Crystal; Space group; System; Theory; Result
cubic Fe-Ir compound FeIr3; Pm-3m; (110) surface plane, terminated by a half-occupied layer of Ir, with FeIr beneath; DFT-r2SCAN; Δz of surface Ir (positive away from the slab center) -0.17 Å
ilmenite-type MnSnO3; R-3; (0001) surface, ending in Mn over 3 O; r²SCAN+U; Δz of surface Mn (positive away from the slab center) -0.47 Å
hexagonal lithium erbium germanide LiErGe; P-62m; (10-10) surface plane, Er-terminated, with Ge beneath; DFT-r2SCAN; Δz of surface Er (positive away from the slab center) -0.17 Å
Na2CdCl4; Pbam; (010) surface, ending in Cl over Na; DFT-r2SCAN; Δz of surface Cl (positive away from the slab center) -0.11 Å
half-Heusler MnAuSb; -; (110) surface plane, MnAuSb-terminated, with MnAuSb beneath; DFT-r2SCAN; "Δz of surface Mn (positive away from the slab center) -0.57 Å; Δz of surface Au (positive away from the slab center) -0.10 Å; Δz of surface Sb (positive away from the slab center) 0.30 Å"
ScO; Pmmn; (010) surface, ending in half a plane of ScO over O; DFT-r2SCAN; "Δz of surface O (positive away from the slab center) -0.05 Å; Δz of surface Sc (positive away from the slab center) -0.23 Å"
ThSiTe; I4/mmm; (116) surface, ending in Te over Th; r²SCAN+rVV10; Δz of surface Te (positive away from the slab center) 0.05 Å
B2 TiCo; Pm-3m; (110) surface plane, TiCo-terminated, with TiCo beneath; DFT-r2SCAN; "Δz of surface Co (positive away from the slab center) -0.22 Å; Δz of surface Ti (positive away from the slab center) 0.05 Å"
Cd2UO5; C2/c; (100) surface, ending in O over Cd; DFT-r2SCAN; Δz of surface O (positive away from the slab center) -0.07 Å
monoclinic Fe(SeO3)F; P21/c; (100) surface plane, O-terminated, with Se beneath; r²SCAN+U; Δz of surface O (positive away from the slab center) 0.23 Å
Cs2AgSbCl6 double perovskite; Fm-3m; (111) surface plane, terminated by a half-occupied layer of Ag, with CsCl3 beneath; r²SCAN+rVV10; Δz of surface Ag (positive away from the slab center) -1.11 Å
orthorhombic barium strontium titanium oxide BaSr2TiO5; Immm; (100) surface plane, BaSr2TiO5-terminated, with BaSr2TiO5 beneath; DFT-r2SCAN; "Δz of surface Ti (positive away from the slab center) -0.18 Å; Δz of surface Sr (positive away from the slab center) 0.06 Å; Δz of surface Ba (positive away from the slab center) -0.35 Å"
Ti2C; Fd-3m; (111) surface, ending in half a plane of C over 4 Ti; DFT-r2SCAN; Δz of surface C (positive away from the slab center) -0.20 Å
hexagonal calcium nickel silicide CaNi2Si; P63/mmc; (0001) surface plane, terminated by a half-occupied layer of Ca, with Ni beneath; DFT-r2SCAN; Δz of surface Ca (positive away from the slab center) -0.34 Å
monoclinic strontium vanadium fluoride SrVF5; P21/c; (001) surface plane, F-terminated, with F and F beneath; r²SCAN+U; Δz of surface F (positive away from the slab center) -0.14 Å
orthorhombic Er-Pt-Al compound ErPtAl; Pnma; (100) surface plane, Er-terminated, with Al beneath; DFT-r2SCAN; Δz of surface Er (positive away from the slab center) -0.22 Å